Computed values

- Sr$_{3}$Mg$_{2}$Cu$_{2}$Sb$_{4}$ (P$\bar{3}$m1, no. 164): r2SCAN+rVV10 number of electrons in occupied 3d states per Cu atom 9.9, centroid of the occupied Cu 3d PDOS (E$_{VBM}$ = 0) -3.02 eV, number of electrons in occupied 5s states per Sb atom 1.7, centroid of the occupied Sb 5s PDOS (E$_{VBM}$ = 0) -9.62 eV, number of electrons in occupied 5p states per Sb atom 4.8, centroid of the occupied Sb 5p PDOS (E$_{VBM}$ = 0) -2.63 eV
- Y$_{2}$Rh$_{5}$InGa$_{2}$ (P4/mbm, no. 127): r2SCAN number of electrons in occupied 5p states per In atom 2.1, mean energy of the filled indium 5p states measured from the Fermi level -2.77 eV, number of electrons in occupied 4s states per Ga atom 1.1, mean energy of the filled gallium 4s states measured from the Fermi level -7.39 eV, number of electrons in occupied 4p states per Ga atom 2.1, mean energy of the filled gallium 4p states measured from the Fermi level -3.31 eV
- CuFeO(PO4) (Pnma): r2SCAN+U number of electrons in occupied 2p states per O atom 5.1, centroid of the occupied O 2p PDOS (E$_{VBM}$ = 0) -3.91 eV
- TlMnP3O9 (Pnma): r2SCAN+U number of electrons in occupied 6s states per Tl atom 2.0, centroid of the occupied Tl 6s PDOS (E$_{VBM}$ = 0) -3.12 eV, number of electrons in occupied 6p states per Tl atom 0.4, centroid of the occupied Tl 6p PDOS (E$_{VBM}$ = 0) -4.22 eV, number of electrons in occupied 3d states per Mn atom 5.1, centroid of the occupied Mn 3d PDOS (E$_{VBM}$ = 0) -1.46 eV
- Tl2PbCeI8 (P2/m): r2SCAN+rVV10 number of electrons in occupied 6s states per Tl atom 1.9, centroid of the occupied Tl 6s PDOS (E$_{VBM}$ = 0) -4.03 eV, number of electrons in occupied 6p states per Tl atom 1.0, number of electrons in occupied 6s states per Pb atom 2.0, centroid of the occupied Pb 6s PDOS (E$_{VBM}$ = 0) -7.21 eV, number of electrons in occupied 6p states per Pb atom 1.6
- Hf$_{3}$Ti$_{4}$Bi$_{2}$ (C2/m, no. 12): r2SCAN number of electrons in occupied 5d states per Hf atom 3.2, mean energy of the filled hafnium 5d states measured from the Fermi level -1.73 eV, number of electrons in occupied 3d states per Ti atom 2.9, mean energy of the filled titanium 3d states measured from the Fermi level -1.28 eV, number of electrons in occupied 6s states per Bi atom 1.6, mean energy of the filled bismuth 6s states measured from the Fermi level -12.00 eV
- C$_{5}$H$_{13}$ClN$_{2}$O (P2$_{1}$, no. 4): r2SCAN+rVV10 number of electrons in occupied 2p states per N atom 4.0, centroid of the occupied N 2p PDOS (E$_{VBM}$ = 0) -6.11 eV, number of electrons in occupied 3p states per Cl atom 5.7, centroid of the occupied Cl 3p PDOS (E$_{VBM}$ = 0) -0.64 eV
- La$_{3}$GaN (Imma, no. 74): r2SCAN+rVV10 number of electrons in occupied 4p states per Ga atom 2.3, mean energy of the filled gallium 4p states measured from the Fermi level -1.14 eV, number of electrons in occupied 2p states per N atom 3.9, mean energy of the filled nitrogen 2p states measured from the Fermi level -3.11 eV
- ThH2Br2 (R-3m): r2SCAN+rVV10 number of electrons in occupied 6d states per Th atom 2.3, number of electrons in occupied 5f states per Th atom 0.6, centroid of the occupied Th 5f PDOS (E$_{VBM}$ = 0) -1.06 eV, number of electrons in occupied 1s states per H atom 1.0, centroid of the occupied H 1s PDOS (E$_{VBM}$ = 0) -2.38 eV, number of electrons in occupied 4p states per Br atom 5.3
- Y12ZrIn3 (P4/mmm): r2SCAN number of electrons in occupied 5p states per In atom 2.6, mean energy of the filled indium 5p states measured from the Fermi level -1.64 eV
- K$_{2}$CdZr(C$_{2}$O$_{4}$)$_{4}$·8H$_{2}$O (I$\bar{4}$, no. 82): r2SCAN+rVV10 number of electrons in occupied 3p states per K atom 6.0, centroid of the occupied K 3p PDOS (E$_{VBM}$ = 0) -10.32 eV, number of electrons in occupied 4d states per Cd atom 10, centroid of the occupied Cd 4d PDOS (E$_{VBM}$ = 0) -5.59 eV, number of electrons in occupied 4d states per Zr atom 1.7, centroid of the occupied Zr 4d PDOS (E$_{VBM}$ = 0) -4.38 eV
- BaSc$_{3}$(BO$_{3}$)$_{4}$ (R32, no. 155): r2SCAN number of electrons in occupied 2p states per O atom 4.9, mean energy of the filled oxygen 2p states measured from the Fermi level -2.65 eV
- ZrPd$_{3}$In$_{2}$ (P$\bar{3}$m1, no. 164): r2SCAN number of electrons in occupied 4d states per Zr atom 2.8, mean energy of the filled zirconium 4d states measured from the Fermi level -2.81 eV, number of electrons in occupied 4d states per Pd atom 9.3, mean energy of the filled palladium 4d states measured from the Fermi level -3.54 eV, number of electrons in occupied 5s states per In atom 1.1, mean energy of the filled indium 5s states measured from the Fermi level -6.57 eV
- Zr$_{3}$Fe$_{8}$Ga (P3m1, no. 156): r2SCAN number of electrons in occupied 4d states per Zr atom 3.2, mean energy of the filled zirconium 4d states measured from the Fermi level -2.30 eV, number of electrons in occupied 3d states per Fe atom 6.8, mean energy of the filled iron 3d states measured from the Fermi level -2.39 eV, number of electrons in occupied 4s states per Ga atom 1.3, mean energy of the filled gallium 4s states measured from the Fermi level -6.93 eV
- Ag$_{4}$AuZn$_{10}$ (C2/m, no. 12): r2SCAN number of electrons in occupied 4d states per Ag atom 9.9, mean energy of the filled silver 4d states measured from the Fermi level -5.34 eV, number of electrons in occupied 5d states per Au atom 9.8, mean energy of the filled gold 5d states measured from the Fermi level -5.06 eV, number of electrons in occupied 3d states per Zn atom 10, mean energy of the filled zinc 3d states measured from the Fermi level -7.63 eV
- RhPtZn4Ge2 (P-6m2): r2SCAN number of electrons in occupied 4s states per Ge atom 1.6, mean energy of the filled germanium 4s states measured from the Fermi level -9.49 eV, number of electrons in occupied 4p states per Ge atom 3.3, mean energy of the filled germanium 4p states measured from the Fermi level -4.25 eV
- Zr$_{3}$NiBi (P2$_{1}$/m, no. 11): r2SCAN number of electrons in occupied 4d states per Zr atom 3.1, mean energy of the filled zirconium 4d states measured from the Fermi level -1.81 eV, number of electrons in occupied 3d states per Ni atom 8.7, mean energy of the filled nickel 3d states measured from the Fermi level -2.62 eV, number of electrons in occupied 6s states per Bi atom 1.6, mean energy of the filled bismuth 6s states measured from the Fermi level -11.73 eV
- Ba$_{6}$PN$_{2}$I$_{3}$ (C2/m, no. 12): r2SCAN+rVV10 number of electrons in occupied 5p states per I atom 5.7, centroid of the occupied I 5p PDOS (E$_{VBM}$ = 0) -3.38 eV
- Ba$_{2}$PtAu$_{3}$Sb$_{4}$ (P$\bar{4}$m2, no. 115): r2SCAN+rVV10 number of electrons in occupied 5s states per Sb atom 1.8, mean energy of the filled antimony 5s states measured from the Fermi level -9.66 eV, number of electrons in occupied 5p states per Sb atom 3.8, mean energy of the filled antimony 5p states measured from the Fermi level -3.50 eV
- Y$_{10}$PdAl$_{3}$ (P6$_{3}$/mmc, no. 194): r2SCAN number of electrons in occupied 4d states per Y atom 2.0, mean energy of the filled yttrium 4d states measured from the Fermi level -1.26 eV, number of electrons in occupied 4d states per Pd atom 9.2, mean energy of the filled palladium 4d states measured from the Fermi level -3.90 eV, number of electrons in occupied 3p states per Al atom 2.5, mean energy of the filled aluminum 3p states measured from the Fermi level -1.73 eV
- Na2FeSe2 (Ibam): r2SCAN number of electrons in occupied 3d states per Fe atom 6.5, centroid of the occupied Fe 3d PDOS (E$_{VBM}$ = 0) -2.94 eV, number of electrons in occupied 4p states per Se atom 5.1, centroid of the occupied Se 4p PDOS (E$_{VBM}$ = 0) -2.64 eV
- Zr$_{9}$Mo$_{4}$Pd (P6$_{3}$/mmc, no. 194): r2SCAN number of electrons in occupied 4d states per Zr atom 3.0, mean energy of the filled zirconium 4d states measured from the Fermi level -1.53 eV, number of electrons in occupied 4d states per Mo atom 5.3, mean energy of the filled molybdenum 4d states measured from the Fermi level -2.03 eV, number of electrons in occupied 4d states per Pd atom 9.1, mean energy of the filled palladium 4d states measured from the Fermi level -4.36 eV
- ZrTi$_{2}$ZnN (P4/mmm, no. 123): r2SCAN number of electrons in occupied 2p states per N atom 4.1, mean energy of the filled nitrogen 2p states measured from the Fermi level -5.39 eV
- La2RhGe (P21/m): r2SCAN number of electrons in occupied 4s states per Ge atom 1.4, mean energy of the filled germanium 4s states measured from the Fermi level -8.29 eV, number of electrons in occupied 4p states per Ge atom 2.9, mean energy of the filled germanium 4p states measured from the Fermi level -2.07 eV